DFT-r2SCAN run on amorphous In-Ga-O with In:Ga = 1:2, In atom (bonded to 6 O; 2.50 Å from the defect) at interstitial H (charge +1; as a hydroxyl; nearest metals Ga at 2.4 Å, In at 2.5 Å, Ga at 2.6 Å, In at 2.7 Å and Ga at 2.8 Å) (remark: such values missed their lab check, which had only other elements; a learned potential made the glass) finished: ¹¹⁵In C_Q = 128 MHz, electric field gradient asymmetry parameter = 0.49
DFT-r2SCAN run on a-In–Ga–Zn–O with cation ratio In:Ga:Zn = 3:1:2, Ga atom (bonded to 4 O; 3.37 Å from the defect) at interstitial H (charge +1; as a hydroxyl; nearest metals Zn at 2.4 Å, In at 2.7 Å, In at 2.7 Å, In at 2.7 Å and Ga at 3.4 Å) (remark: not checked against measurements; a learned potential made the glass; without the cell's charged background, about 0.2 eV higher per unit of positive charge; with the core hole its sign may differ) finished: initial-state contribution to the Ga 1s binding energy shift from the average over Ga atoms in the defect-free film = 0.09 eV, initial-state chemical shift of the Ga 1s XPS binding energy from the same atom's defect-free value = 0.15 eV
RPBE//rev-vdW-DF2 run on loss of one I atom from adsorbed Al(CH₃)₂I to the Mo(111) surface, leaving Al(CH₃)₂* and I* (remark: this method puts whole depositions too far uphill) finished: energy change of the surface reaction, each species adsorbed on its own = -0.44 eV
DFT-r2SCAN run on ZnSe (F-43m), slip by 1/2[1-10] on (111), in the shuffle set, under 2% tensile biaxial strain in the plane (remark: not checked against measurements) finished: unstable stacking fault energy γ_usf with relaxation only normal to the slip plane = 898 mJ/m², fractional slip displacement at the energy maximum, relaxed only along the plane normal = 0.5, theoretical shear strength from the maximum slope of the γ-surface slip path, with relaxation only perpendicular to the slip plane = 7.41 GPa
PBEsol + transition-state theory with r2SCAN vibrations run on orthorhombic RhSi (No. 62), Rh_Si-V_Si pair (remark: the same calculation in r2SCAN missed its lab check on diffusion in compounds; a lower path may exist) finished: lg D of the migrating defect in the [010] direction (b axis), D in cm² s⁻¹, 300 °C = -11.0
r2SCAN on HSE06 geometries run on monoclinic HfO₂, Co interstitial defect, charge +2, spin 1/2, about Ci symmetry, nucleus: Co with 4 O at 1.87 to 1.89 Å and 2 Hf at 2.53 Å, part of the defect and with the most spin (remark: transition-metal guests' couplings missed their lab check; the orbital term is left out, and may be large; in a test radical the isotropic part was over 25% off the all-electron value) finished: isotropic hyperfine coupling constant of ⁵⁹Co = 254 MHz, b(⁵⁹Co) (defined by A_∥ = a + 2b) = 146 MHz
r2SCAN+rVV10 run on amorphous SiO2 with 4.1 OH per nm², loss peak (mostly the O-H stretch of hydrogen-bonded OH bonded to Si) in the infrared difference spectrum (after less before, reacting groups only, field normal to the surface, 20 cm-1 line width) of the step O-H* + SiMe3(NMe2) → O-SiMe2(NMe2)* + CH4, 1.5 nm² cell (remark: such values missed their lab check in r2SCAN+rVV10; one small patch, and a learned potential made the glass; noisy force constants; the product may have lower forms) finished: harmonic wavenumber = 3604 cm^-1
HSE06 (partly with r2SCAN force constants) + T-matrix and Boltzmann transport run on β-SiC, Cu incorporated on the Si sublattice, neutral defect with 3 unpaired electrons (remark: the same calculation in r2SCAN missed its lab check; leaves out scattering by the defect's spin or reorientation; may not be converged in the phonon mesh; from a small supercell, whose images affect the defect strongly) finished: lattice thermal conductivity κ_L (300 K, 1e17 defects/cm³) = 538 W m⁻¹ K⁻¹, κ_L at 300 K with 1 × 10¹⁸ defects/cm³ = 516 W m⁻¹ K⁻¹, lattice heat conductivity for 1 × 10¹⁹ defects per cubic centimeter at 300 K = 423 W m⁻¹ K⁻¹, phonon thermal conductivity at 300 K and a defect density of 1 × 10²⁰ cm⁻³ = 240 W m⁻¹ K⁻¹, phonon heat conductivity for 1 × 10²¹ defects per cubic centimeter at 300 K = 104 W m⁻¹ K⁻¹
DFT-PBEsol run on perovskite-phase SrSnO₃, P21/c film in (111) orientation, strained +2% along both in-plane directions, a ≤ b ≤ c in the pseudocubic basis (remark: not checked against measurements) finished: unit cell parameter a = 4.074 angstrom, lattice constant b = 4.074 angstrom, c-axis length = 4.083 angstrom, V/f.u. = 67.72 Å³, mean interoctahedral B–X–B bond angle = 155.8 degrees, maximum deviation of the cell angles from 90° = 1.4 degrees
DFT-r2SCAN run on a-In–Ga–Zn–O with cation ratio In:Ga:Zn = 1:1:2, O atom (bonded to 2 Ga and 1 Zn; 2.76 Å from the defect) at interstitial H (charge -1; as H on metal; nearest metals Zn at 1.7 Å, Zn at 1.7 Å, Ga at 2.5 Å, Zn at 3.0 Å and Ga at 3.2 Å) (remark: such values missed their lab check; a learned potential made the glass; usually not the lowest form at this charge) finished: electric quadrupole coupling constant C_Q of the O-17 nucleus = 5.01 MHz, electric field gradient asymmetry parameter = 0.77
one-shot HSE06 on r2SCAN+rVV10 orbitals and geometries run on substrate-free Hf₀.₅Zr₀.₅O₂ film with a thickness of 8 cation layers, cut parallel to the (011) plane of the polar Pca21 crystal, polar c axis, alternating Hf/Zr planes, 3 × (O → NH) per 37 Å² surface cell on each side (remark: not checked against measurements; includes the effect of the field from its faces' net charge; it may have no barrier to the lower form; rough, as the bare film leaves this phase; only metastable) finished: surface functionalization energy per O replaced by NH (from the bare film, reactant NH₃, byproduct H₂O, negative if downhill) = 1.257 eV
DD-RSH-CAM run on t-ZrO₂, Cl incorporated on the O sublattice (remark: this method missed its lab check) finished: most positive thermodynamically stable charge state = 1 e, minimum stable charge state = -1 e
LAK on r2SCAN geometries run on a-In₂O₃, In atom (bonded to 6 O; 3.73 Å from the defect) at interstitial H (charge -1; as H on metal; nearest metals In at 1.8 Å, In at 2.0 Å, In at 2.5 Å, In at 3.3 Å and In at 3.7 Å) (remark: such values missed their lab check, which had only other elements; a learned potential made the glass; usually not the lowest form at this charge) finished: ¹¹⁵In C_Q = 286 MHz
DFT-PBEsol run on Al₀.₇₅Sc₀.₂₅N (wurtzite), O content 6.25% of anion sites, compensating cation vacancies 2.08% of cation sites, (0001) film, -2% biaxial strain, one Al₃₅Sc₁₂N₄₅O₃ SQS (remark: the same calculation in r2SCAN+rVV10 missed its lab check) finished: kt² = 8.7 %
DFT-r2SCAN run on amorphous Ga-Zn-O with Ga:Zn = 1:5, O atom (bonded to 3 Zn; 3.19 Å from the defect) at an O vacancy holding one H (charge -1; as H on metal; the missing O was bonded to 4 Zn; nearest metals Zn at 1.7 Å, Zn at 2.1 Å, Zn at 2.2 Å, Zn at 2.7 Å and Ga at 3.1 Å) (remark: not checked against measurements; a learned potential made the glass; it may ionize in a larger cell; metals trap two of the electrons, and in HSE06 such forms are almost never as stable as charge +1; without the cell's charged background, about 0.2 eV higher per unit of positive charge; with the core hole its sign may differ) finished: initial-state contribution to the O 1s binding energy shift from the average over O atoms in the defect-free film = -0.76 eV, initial-state chemical shift of the O 1s XPS binding energy from the same atom's defect-free value = -0.04 eV
HSE06 on r2SCAN+rVV10 geometries run on t-Hf₀.₅Zr₀.₅O₂:Al (P42/nmc) with 6.25% Al on the cation sublattice and 1.56% charge-compensating V_O on the O sublattice, in-plane lattice fixed to the polar phase's (001) plane at -3% biaxial strain, most stable orientation of this phase, one Hf₁₅Zr₁₅Al₂O₆₃ special quasirandom structure (remark: the same calculation in r2SCAN+rVV10 missed its lab check; the tetragonal cell is distorted, and is tetragonal only on average) finished: film energy relative to the polar orthorhombic phase (Pca2_1) film = -27.1 meV per formula unit
HSE06 on r2SCAN geometries run on low-density amorphous InGaZnO₄ (4.75 g/cm³), O atom (bonded to 4 In; 3.17 Å from the defect) at interstitial H (charge +1; as a hydroxyl; nearest metals In at 2.7 Å, In at 2.8 Å, Zn at 2.9 Å, In at 3.2 Å and In at 3.6 Å) (remark: such values missed their lab check; a learned potential made the glass; includes a lasting rearrangement of the glass) finished: electric quadrupole coupling constant C_Q of the O-17 nucleus = 2.05 MHz
r2SCAN + Boltzmann transport with a constant relaxation time run on tetragonal LiRuSn₄ (No. 140), r2SCAN lattice parameters and atomic positions (remark: this method missed its lab check on Hall coefficients for a constant mean free path; so anisotropic that a polycrystal's value can lie far from the mean) finished: ordinary Hall effect (OHE) coefficient in a weak a-axis magnetic field at 295 K (negative for electrons) = 5.37 ×10⁻¹⁰ m³/C, weak-field ordinary Hall constant at 295 K for a c-axis field (positive if hole-like) = 14.1 ×10⁻¹⁰ m³/C, ordinary R_H at 295 K (low-field limit, directional average, negative if electron-like) = 8.27 ×10⁻¹⁰ m³/C
RPBE-D3//r2SCAN+rVV10 run on methanol adsorbed on clean GaN(101̄0), intact molecule, surface coverage 1.01 nm^-2 (remark: not checked against measurements; at best metastable, as a reacted form is lower in r2SCAN+rVV10) finished: ΔE_ads (negative means binding) = -0.95 eV
ωB97X-D3(BJ) run on gaseous Ru(dmae)2⁺, doublet, cation of: bis(2-dimethylaminoethoxo)ruthenium (remark: a ground state's spin is unsure) finished: ZPE correction = 8.049 eV
r2SCAN on r2SCAN+rVV10 geometries run on bare AlN(101̄0) surface, O atom (in ClMoO2; bonded to Mo) of reacted MoO2Cl2 (split into ClMoO2 (on Al and N) and Cl (on Al)), surface coverage 1.08 nm⁻² (remark: other products may be lower) finished: O Bader charge (ground state) = -0.75 e, Bader charge of O with the core hole (hole charge included) = -0.49 e, increase in the adsorbate's Bader electron population with the core hole (an overestimate of the charge transfer) = 0.51
r2SCAN-D4/SMD//B3LYP-D4 run on aqueous-phase hydrolysis of the Ge-Si linkage by water in the Ge(SiH₃)(OH)₂-SiH₃ cluster representing SiGe, associative pathway in pure water, 3 extra explicit H2O (remark: this method missed its lab check) finished: relative Gibbs energy of the pre-reactive complex (25 °C, separated reactants as zero) = 3.3 kJ mol⁻¹, G(first intermediate, adduct) − G(separated reactants) at 25 °C = 85.2 kJ mol⁻¹, Gibbs free energy of TS2 (Ge–Si bond cleavage) relative to the separated reactants at 25 °C = 147.4 kJ mol⁻¹, Gibbs free energy change at 25 °C from the separated reactants to the second intermediate, with the bond broken and a new group bonded to the central atom = 138.3 kJ mol⁻¹, G_rel of the product complex (25 °C, reference: infinitely separated reactants) = -11.2 kJ mol⁻¹
rev-vdW-DF2//r2SCAN+rVV10 run on amorphous Si3N4 with 4.3 NH2 and 4.3 NH per nm², reaction N-H* + Hf(MeCp)2Me(OMe) → N-Hf(MeCp)2Me* + MeOH (Hf(MeCp)2Me(OMe) = methoxo(methyl)bis(methylcyclopentadienyl)hafnium) at a full inhibitor layer of butanal (bound by butanal → C4H8O*; 0.9 per nm²), 1.16 nm² cell (remark: not checked against measurements; its edge-sharing tetrahedra may be unusually reactive; one patch of a glass that a learned potential made; the slab has a lower form) finished: E_TS relative to the separated reactants = 0.29 eV, activation barrier from the adsorbed state = 1.27 eV, ΔE_TS, inhibited minus uninhibited surface, each at its best site = 0.21 eV, energy of the adsorbed products relative to the separated reactants = -0.27 eV, overall reaction energy, separated reactants to separated products = 0.19 eV
scalar-relativistic MP2 run on free pair of neutral neon and xenon atoms, pair energy minus the sum of the isolated-atom energies, lowest state found (remark: the same calculation in r2SCAN missed its lab check on noble gases' repulsion below 80 eV) finished: interatomic potential at 0.6 Å = 614.7 eV, interatomic potential at 0.7 Å = 384.6 eV, interatomic potential at 0.8 Å = 242.2 eV, interatomic potential at 0.9 Å = 151.4 eV, interatomic potential at 1 Å = 95.91 eV, interatomic potential at 1.1 Å = 62.57 eV